DFT results

The reaction NH2(surface) + HCl(g) → Cl(surface) + NH3(g) on rearranged form of amorphous Si3N4 with NH2 and NH, after replacing 3.4 NH2 per nm² by Cl (1.16 nm² cell) was studied in HSE06//r2SCAN+rVV10 (remark: not checked against measurements; a rebuilt layer, which a real surface needn't reach; its edge-sharing tetrahedra may be unusually reactive; one patch of a glass that a learned potential made), where its mean ΔE_rxn from zero up to this coverage equals -0.36 eV and its mean ΔE_rxn from 2.6 nm⁻² up to this coverage equals -0.18 eV.
The reaction HF(g) → HF(surface, split or whole) on amorphous HfO2 with 6.7 OH/nm² after adsorption of 3.3 HF/nm² (1.20 nm² cell) was studied in HSE06//r2SCAN+rVV10 (remark: not checked against measurements; a rebuilt layer, which a real surface needn't reach; one patch of a glass that a learned potential made), where its mean ΔE_rxn from zero up to this coverage equals -1.26 eV and its mean ΔE_rxn from 1.7 nm⁻² up to this coverage equals -1.09 eV.
The reaction HF(g) → HF(surface, split or whole) on Si(100)-(2×1), with one H on each dimer atom, after adsorbing 1.7 HF per nm² (1.18 nm² cell) was studied in RPBE//r2SCAN+rVV10 (remark: r2SCAN+rVV10 missed its lab check on metals; a rebuilt layer, which a real surface needn't reach), where its mean ΔE_rxn from zero up to this coverage equals -0.89 eV and its mean ΔE_rxn from 0.8 nm⁻² up to this coverage equals -1.04 eV.
Within rev-vdW-DF2//r2SCAN+rVV10, the reaction 1/2 Cl2(g) → Cl(surface) on clean Al(110) surface after uptake of 1.1 Cl atoms/nm² (0.90 nm² cell) (remark: r2SCAN+rVV10 missed its lab check) is found to have a mean ΔE_rxn from zero up to this coverage of -2.37 eV.
The reaction 1/2 Cl2(g) → Cl(surface) on Mo(110) with 3.6 × 10¹⁴ Cl atoms/cm² adsorbed onto its 0.5 ML (2×1) phase of threefold-hollow O (1.12 nm² cell) was studied in RPBE//r2SCAN+rVV10 (remark: r2SCAN+rVV10 missed its lab check; a rebuilt layer, which a real surface needn't reach), where its mean ΔE_rxn from zero up to this coverage equals -1.90 eV.
Within rev-vdW-DF2//r2SCAN+rVV10, the reaction HF(g) → HF(surface, split or whole) on previously adsorbate-free (110) face of rutile-structure TiO2 loaded with 1.7 HF per square nanometer (1.15 nm² cell) (remark: not checked against measurements; a rebuilt layer, which a real surface needn't reach; sensitive to the slab's thickness) is found to have a mean ΔE_rxn from zero up to this coverage of -1.48 eV and a mean ΔE_rxn from 0.9 nm⁻² up to this coverage of -1.46 eV.
Within r2SCAN+rVV10, the reaction HCl(g) → HCl(surface, split or whole) on initially bare α-quartz SiO2(0001), closed by siloxane bridges, after adsorbing 7.0 HCl per nm² (1.44 nm² cell) (remark: not checked against measurements; a rebuilt layer, which a real surface needn't reach) is found to have a mean ΔE_rxn from zero up to this coverage of -0.63 eV and a mean ΔE_rxn from 4.9 nm⁻² up to this coverage of -0.22 eV.
Within rev-vdW-DF2//r2SCAN+rVV10, the reaction O(surface) + 2 HF(g) → 2 F(surface) + H2O(g) on surface obtained from fluorinated wurtzite ZnO(0001) (bridging F density 5.6 nm⁻²) by substituting 2 F per O at a density of 2.8 O nm⁻² (1.08 nm² cell) (remark: not checked against measurements; a rebuilt layer, which a real surface needn't reach; the polar slab has an unscreened field) is found to have a mean ΔE_rxn from zero up to this coverage of -1.49 eV and a mean ΔE_rxn from 1.9 nm⁻² up to this coverage of -1.46 eV.
Within r2SCAN+rVV10, the reaction 1/2 O2(g) → O(surface) on clean Ru(10-10) surface after uptake of 1.1 O atoms/nm² (0.92 nm² cell) (remark: this method missed its lab check; its electronic state is in doubt; r2SCAN+rVV10's magnetism here may be an artefact) is found to have a mean ΔE_rxn from zero up to this coverage of -2.87 eV.
Within rev-vdW-DF2//r2SCAN+rVV10, the reaction H2S(g) → S(surface) + H2(g) on initially clean RuAl(110) after adsorption of 8.0 S atoms per nm² (1.00 nm² cell) (remark: r2SCAN+rVV10 missed its lab check; r2SCAN+rVV10's magnetism here may be an artefact) is found to have a mean ΔE_rxn from zero up to this coverage of -1.93 eV.
Within r2SCAN+rVV10, the reaction HF(g) → HF(surface, split or whole) on OH-terminated amorphous InGaZnO4 (restructured, HF uptake of 3.4 molecules nm⁻²) (1.16 nm² cell) (remark: not checked against measurements; a rebuilt layer, which a real surface needn't reach; one patch of a glass that a learned potential made) is found to have a mean ΔE_rxn from zero up to this coverage of -1.48 eV and a mean ΔE_rxn from 1.7 nm⁻² up to this coverage of -1.39 eV.
The reaction 1/2 Cl2(g) → Cl(surface) on initially clean InP(110) after adsorption of 8.2 Cl atoms per nm² (1.47 nm² cell) was studied in HSE06//r2SCAN+rVV10 (remark: r2SCAN+rVV10 missed its lab check on metals; a rebuilt layer, which a real surface needn't reach), where its mean ΔE_rxn from zero up to this coverage equals -1.56 eV and its mean ΔE_rxn from 5.4 nm⁻² up to this coverage equals -1.24 eV.
Within RPBE//r2SCAN+rVV10, the reaction S(surface) + HF(g) + 1/2 H2(g) → F(surface) + H2S(g) on single-layer MoS2 after substitution of 2.9 S/nm² by F (1.40 nm² cell) (remark: not checked against measurements) is found to have a mean ΔE_rxn from zero up to this coverage of 1.86 eV and a mean ΔE_rxn from 1.4 nm⁻² up to this coverage of 1.78 eV.
Within r2SCAN+rVV10, the reaction HF(g) → HF(surface, split or whole) on initially bare GaN(10-10), after adsorbing 3.0 HF per nm² (0.99 nm² cell) (remark: not checked against measurements) is found to have a mean ΔE_rxn from zero up to this coverage of -2.90 eV and a mean ΔE_rxn from 2.0 nm⁻² up to this coverage of -2.63 eV.
The reaction S(g) → S(surface) on initially bare Ir(111), after adsorbing 1.3 S per nm² (0.76 nm² cell) was studied in RPBE//r2SCAN+rVV10 (remark: r2SCAN+rVV10 missed its lab check), where its mean ΔE_rxn from zero up to this coverage equals -4.92 eV.
The reaction HF(g) → HF(surface, split or whole) on rearranged form of fluorinated monoclinic ZrO2(-111), with F, after adsorbing 1.5 HF per nm² (1.33 nm² cell) was studied in rev-vdW-DF2//r2SCAN+rVV10 (remark: not checked against measurements), where its mean ΔE_rxn from zero up to this coverage equals -0.83 eV and its mean ΔE_rxn from 0.8 nm⁻² up to this coverage equals -0.77 eV.